Relaxed structures from a DFT study of interstitial Se in ZnSe (F-43m)

They can include metastable forms and reference structures, such as a clean host or a free molecule. Learned potentials proposed many of the starting structures, and made any amorphous part.

A periodic cell (Se109Zn108, charge +1, net moment 1 μB), relaxed in HSE06:
217
Lattice="0 16.9995 0 -16.9995 0 0 0 0 16.9995" pbc="T T T"
Zn -2.847 2.838 0.018
Zn -16.996 11.33 0.011
Se -0.374 14.961 1.09
Se -2.342 16.082 1.108
Se -15.557 1.424 1.434
Se -9.919 1.421 1.417
Se -4.364 1.5 1.428
Se -12.742 4.259 1.422
Se -7.118 4.286 1.405
Se -1.425 4.251 1.415
Se -15.585 7.081 1.417
Se -9.914 7.081 1.411
Se -4.248 7.086 1.416
Se -12.709 9.874 1.406
Se -7.092 9.908 1.421
Se -1.409 9.915 1.414
Se -15.45 12.635 1.436
Se -9.914 12.745 1.417
Se -4.28 12.744 1.422
Se -12.738 15.575 1.416
Se -7.098 15.588 1.412
Zn -8.51 0.008 2.84
Zn -11.325 2.842 2.838
Zn -0.016 2.849 2.825
Zn -14.168 5.667 2.836
Zn -8.511 5.688 2.844
Zn -2.841 5.673 2.838
Zn -16.993 8.493 2.838
Zn -11.313 8.474 2.845
Zn -5.661 8.504 2.835
Zn -8.504 11.327 2.837
Zn -2.812 11.331 2.814
Zn -11.322 14.157 2.842
Zn -5.702 14.179 2.835
Zn -14.128 16.987 2.841
Zn -5.757 2.913 2.873
Zn -14.057 11.231 2.895
Zn -3.091 0.219 3.138
Zn -16.677 13.955 3.189
Se -15.587 4.242 4.245
Se -1.417 7.083 4.248
Se -4.239 9.934 4.239
Se -12.74 1.424 4.254
Se -7.105 1.424 4.269
Se -1.395 1.443 4.306
Se -9.918 4.26 4.253
Se -4.253 4.257 4.26
Se -12.751 7.077 4.253
Se -7.076 7.09 4.25
Se -15.579 9.901 4.268
Se -9.909 9.906 4.253
Se -12.721 12.74 4.277
Se -7.089 12.747 4.253
Se -1.419 12.731 4.297
Se -9.916 15.583 4.254
Se -4.334 15.56 4.349
Se -15.464 15.619 4.391
Zn -16.995 -0.001 5.734
Zn -11.322 0.007 5.673
Zn -5.732 0.022 5.74
Zn -14.163 2.837 5.669
Zn -8.514 2.851 5.681
Zn -2.841 2.868 5.709
Zn -11.334 5.669 5.673
Zn -5.669 5.678 5.675
Zn 0.001 5.667 5.664
Zn -14.16 8.483 5.683
Zn -8.493 8.495 5.672
Zn -2.834 8.503 5.66
Zn -16.989 11.298 5.711
Zn -11.31 11.312 5.686
Zn -5.665 11.332 5.665
Zn -8.508 14.161 5.672
Zn -2.831 14.173 5.718
Zn -14.08 14.139 5.766
Se -15.573 1.433 7.105
Se -9.92 1.429 7.09
Se -4.256 1.427 7.098
Se -12.753 4.254 7.082
Se -7.084 4.261 7.084
Se -1.411 4.268 7.099
Se -15.585 7.075 7.086
Se -9.914 7.083 7.083
Se -4.246 7.091 7.079
Se -12.745 9.905 7.088
Se -7.075 9.914 7.079
Se -1.421 9.899 7.099
Se -15.574 12.737 7.104
Se -9.908 12.739 7.092
Se -4.253 12.741 7.095
Se -12.705 15.599 7.129
Se -7.114 15.571 7.115
Se -1.416 15.583 7.115
Zn -14.157 0.007 8.516
Zn -8.511 0.016 8.51
Zn -2.844 0.011 8.518
Zn -11.336 2.846 8.502
Zn 0 2.846 8.514
Zn -5.673 2.853 8.507
Zn -14.164 5.668 8.502
Zn -8.501 5.672 8.503
Zn -2.837 5.682 8.505
Zn -16.996 8.486 8.508
Zn -11.329 8.492 8.504
Zn -5.667 8.496 8.497
Zn -14.158 11.31 8.513
Zn -8.493 11.318 8.5
Zn -2.834 11.324 8.51
Zn -11.315 14.148 8.518
Zn -16.989 14.155 8.52
Zn -5.672 14.16 8.509
Se -12.748 1.432 9.919
Se -7.088 1.433 9.912
Se -1.417 1.423 9.92
Se -15.584 4.262 9.92
Se -9.918 4.258 9.915
Se -4.251 4.264 9.915
Se -12.75 7.081 9.917
Se -7.082 7.085 9.914
Se -1.417 7.083 9.922
Se -15.582 9.903 9.92
Se -9.913 9.909 9.915
Se -4.248 9.904 9.914
Se -12.745 12.735 9.917
Se -7.083 12.736 9.913
Se -1.417 12.743 9.921
Se -15.576 15.583 9.921
Se -9.915 15.585 9.904
Se -4.257 15.584 9.919
Zn -16.993 0.006 11.326
Zn -11.309 0.017 11.305
Zn -5.677 0.01 11.32
Zn -8.5 2.848 11.331
Zn -2.838 2.845 11.324
Zn -14.163 2.853 11.326
Zn -11.333 5.67 11.333
Zn -5.668 5.676 11.333
Zn 0.001 5.675 11.335
Zn -14.166 8.489 11.336
Zn -8.501 8.494 11.331
Zn -2.836 8.492 11.332
Zn -16.996 11.323 11.328
Zn -11.333 11.316 11.332
Zn -5.672 11.311 11.319
Zn -8.527 14.147 11.299
Zn -14.159 14.157 11.324
Zn -2.844 14.159 11.325
Se -15.577 1.429 12.736
Se -9.922 1.435 12.741
Se -4.259 1.431 12.735
Se -12.753 4.259 12.75
Se -7.084 4.261 12.746
Se -1.424 4.26 12.743
Se -9.917 7.083 12.748
Se -12.75 9.905 12.748
Se -7.082 9.907 12.746
Se -1.413 9.905 12.74
Se -15.579 12.741 12.741
Se -9.912 12.732 12.739
Se -4.262 12.735 12.73
Se -12.696 15.567 12.698
Se -7.147 15.601 12.688
Se -1.419 15.582 12.735
Se -15.585 7.082 12.757
Se -4.249 7.083 12.754
Zn -5.787 14.125 14.045
Zn -14.059 0.041 14.061
Zn 0 2.855 14.139
Zn -2.839 11.31 14.134
Zn 0 14.169 14.133
Zn -2.85 16.991 14.123
Zn -8.522 0.009 14.152
Zn -5.674 2.844 14.157
Zn -11.326 2.855 14.16
Zn -14.17 5.665 14.167
Zn -8.497 5.675 14.163
Zn -2.836 5.669 14.169
Zn -11.338 8.489 14.164
Zn -5.666 8.499 14.164
Zn -0.001 8.497 14.168
Zn -14.162 11.322 14.157
Zn -8.51 11.309 14.157
Zn -11.312 14.158 14.152
Se -15.438 15.566 15.44
Se -4.422 15.607 15.416
Se -12.733 1.43 15.577
Se -7.113 1.44 15.563
Se -1.426 1.42 15.556
Se -15.587 4.243 15.586
Se -4.248 4.244 15.582
Se -9.92 4.267 15.579
Se -12.759 7.082 15.582
Se -7.076 7.083 15.581
Se -1.417 7.083 15.586
Se -15.588 9.923 15.581
Se -9.915 9.899 15.578
Se -4.25 9.92 15.582
Se -12.722 12.728 15.563
Se -7.103 12.735 15.572
Se -1.429 12.744 15.555
Se -9.917 15.583 15.578
Zn -16.715 0.166 16.734
Zn -3.146 14.023 16.709
Zn -11.326 0.004 16.993
Zn -5.727 0.018 16.979
Zn -8.52 2.847 16.996
Zn -14.14 2.855 16.997
Zn -11.337 5.676 16.996
Zn -5.662 5.67 16.996
Zn 0 5.668 16.997
Zn -14.174 8.497 16.996
Zn -8.497 8.49 16.995
Zn -2.837 8.498 16.995
Zn -11.314 11.32 16.996
Zn -5.696 11.309 16.991
Zn -14.108 14.141 16.985
Zn -8.508 14.16 16.991

A periodic cell (Se109Zn108), relaxed in HSE06:
217
Lattice="0 16.9995 0 -16.9995 0 0 0 0 16.9995" pbc="T T T"
Zn -2.827 2.772 0.016
Zn -0.001 5.657 -0.001
Zn -2.83 8.507 -0.001
Zn -0.004 11.392 0.017
Se -0.409 15.003 1.054
Se -2.423 16.163 1.054
Se -9.917 1.42 1.416
Se -15.524 1.459 1.435
Se -4.413 1.532 1.438
Se -1.428 4.237 1.411
Se -12.731 4.267 1.421
Se -7.133 4.303 1.401
Se -15.586 7.08 1.414
Se -9.915 7.082 1.409
Se -4.244 7.085 1.414
Se -12.696 9.862 1.401
Se -7.099 9.898 1.421
Se -1.403 9.927 1.411
Se -15.417 12.633 1.438
Se -9.913 12.744 1.416
Se -4.307 12.705 1.436
Se -12.741 15.578 1.413
Se -7.089 15.586 1.413
Zn -8.503 0.004 2.836
Zn -11.327 2.838 2.837
Zn -0.015 2.834 2.821
Zn -14.17 5.664 2.833
Zn -8.519 5.694 2.846
Zn -2.837 5.662 2.831
Zn -16.993 8.502 2.831
Zn -11.311 8.47 2.846
Zn -5.66 8.5 2.833
Zn -8.504 11.326 2.837
Zn -2.816 11.33 2.821
Zn -11.328 14.16 2.836
Zn -5.685 14.173 2.839
Zn -14.146 16.99 2.839
Zn -5.78 2.927 2.873
Zn -14.05 11.236 2.873
Zn -3.097 0.179 3.096
Zn -16.733 13.985 3.095
Se -15.589 4.242 4.246
Se -1.415 7.082 4.242
Se -4.241 9.923 4.246
Se -12.737 1.421 4.257
Se -7.113 1.426 4.277
Se -1.413 1.432 4.29
Se -9.92 4.261 4.256
Se -4.258 4.261 4.261
Se -12.753 7.076 4.254
Se -7.077 7.089 4.254
Se -15.572 9.904 4.261
Se -9.911 9.904 4.256
Se -12.718 12.738 4.277
Se -7.094 12.744 4.257
Se -1.417 12.733 4.29
Se -9.915 15.582 4.252
Se -15.487 15.606 4.368
Se -4.344 15.557 4.368
Zn -11.321 0.005 5.672
Zn -5.733 0.019 5.742
Zn -14.165 2.833 5.665
Zn -8.518 2.85 5.685
Zn -2.84 2.858 5.694
Zn -11.337 5.668 5.673
Zn -5.666 5.678 5.677
Zn 0 5.666 5.66
Zn -14.165 8.486 5.677
Zn -8.493 8.496 5.673
Zn -2.831 8.498 5.66
Zn -16.991 11.306 5.695
Zn -11.313 11.315 5.685
Zn -5.666 11.331 5.665
Zn -14.098 14.145 5.741
Zn -8.509 14.16 5.672
Zn -2.83 14.168 5.709
Zn 0 16.996 5.709
Se -15.579 1.428 7.097
Se -9.92 1.427 7.094
Se -4.256 1.428 7.099
Se -12.755 4.253 7.082
Se -7.083 4.26 7.087
Se -1.414 4.264 7.094
Se -15.586 7.076 7.084
Se -9.915 7.082 7.084
Se -4.244 7.088 7.084
Se -12.747 9.904 7.087
Se -7.075 9.911 7.082
Se -1.417 9.9 7.094
Se -15.574 12.737 7.099
Se -9.91 12.737 7.094
Se -4.251 12.736 7.097
Se -12.713 15.594 7.119
Se -7.117 15.569 7.12
Se -1.415 15.582 7.111
Zn -14.163 0.004 8.509
Zn -8.505 0.017 8.512
Zn -2.84 0.009 8.516
Zn -11.337 2.846 8.5
Zn -0.002 2.841 8.509
Zn -5.668 2.852 8.508
Zn -14.167 5.669 8.499
Zn -8.5 5.672 8.503
Zn -2.832 5.677 8.507
Zn -16.998 8.487 8.507
Zn -11.331 8.493 8.503
Zn -5.664 8.496 8.499
Zn -14.162 11.312 8.508
Zn -8.493 11.318 8.5
Zn -2.829 11.323 8.509
Zn -11.325 14.148 8.511
Zn -16.99 14.156 8.516
Zn -5.667 14.16 8.509
Se -12.749 1.431 9.911
Se -7.081 1.431 9.916
Se -1.414 1.42 9.922
Se -15.586 4.264 9.915
Se -9.916 4.257 9.915
Se -4.246 4.26 9.919
Se -12.751 7.081 9.916
Se -7.079 7.083 9.916
Se -1.415 7.082 9.924
Se -15.584 9.905 9.919
Se -9.914 9.907 9.915
Se -4.244 9.901 9.915
Se -12.749 12.733 9.916
Se -7.081 12.733 9.911
Se -1.417 12.744 9.922
Se -15.576 15.581 9.921
Se -9.915 15.582 9.892
Se -4.254 15.583 9.92
Zn -16.993 0 11.336
Zn -11.302 0.018 11.292
Zn -5.666 0.011 11.332
Zn -8.494 2.848 11.331
Zn -2.833 2.841 11.334
Zn -14.164 2.853 11.319
Zn -11.332 5.67 11.331
Zn -5.662 5.673 11.335
Zn 0 5.671 11.341
Zn -14.168 8.491 11.335
Zn -8.498 8.494 11.331
Zn -2.831 8.493 11.341
Zn -16.998 11.324 11.334
Zn -11.336 11.317 11.331
Zn -5.666 11.311 11.319
Zn -8.528 14.147 11.292
Zn -14.164 14.154 11.332
Zn -2.838 14.164 11.336
Se -15.567 1.431 12.726
Se -9.922 1.436 12.733
Se -4.245 1.425 12.747
Se -12.753 4.261 12.744
Se -7.078 4.259 12.746
Se -1.412 4.252 12.749
Se -9.915 7.082 12.747
Se -12.752 9.906 12.747
Se -7.077 9.903 12.744
Se -1.418 9.913 12.749
Se -15.585 12.739 12.747
Se -9.908 12.728 12.733
Se -4.263 12.733 12.727
Se -12.677 15.563 12.68
Se -7.153 15.601 12.68
Se -1.415 15.582 12.745
Se -15.588 7.089 12.756
Se -4.242 7.076 12.756
Zn -14.047 0.034 14.043
Zn -5.783 14.131 14.043
Zn -8.522 0.009 14.15
Zn -11.309 14.155 14.15
Zn -5.664 2.84 14.162
Zn -0.001 2.827 14.158
Zn -11.326 2.855 14.155
Zn -14.172 5.669 14.163
Zn -8.492 5.674 14.162
Zn -2.83 5.657 14.176
Zn -11.338 8.491 14.162
Zn -5.658 8.495 14.163
Zn -0.001 8.507 14.176
Zn -14.166 11.324 14.162
Zn -8.504 11.309 14.155
Zn -2.829 11.338 14.158
Zn -0.002 14.168 14.168
Zn -2.828 16.996 14.169
Se -15.396 15.561 15.403
Se -4.434 15.604 15.404
Se -12.728 1.432 15.568
Se -7.12 1.443 15.559
Se -1.359 1.384 15.584
Se -15.581 4.248 15.578
Se -4.23 4.226 15.59
Se -9.922 4.272 15.573
Se -12.762 7.088 15.578
Se -7.068 7.077 15.578
Se -1.415 7.082 15.588
Se -15.6 9.939 15.59
Se -9.908 9.893 15.573
Se -4.249 9.916 15.578
Se -12.71 12.721 15.559
Se -7.102 12.733 15.568
Se -1.471 12.781 15.585
Se -9.915 15.582 15.578
Zn -16.693 0.042 16.855
Zn -3.137 14.122 16.856
Zn -11.33 0.003 16.993
Zn -5.713 0.021 16.971
Zn -8.521 2.849 16.993
Zn -14.132 2.865 16.989
Zn -11.337 5.682 16.992
Zn -5.648 5.658 16.992
Zn -14.182 8.506 16.992
Zn -8.493 8.482 16.992
Zn -11.309 11.315 16.993
Zn -5.699 11.3 16.989
Zn -14.117 14.144 16.971
Zn -8.5 14.161 16.993
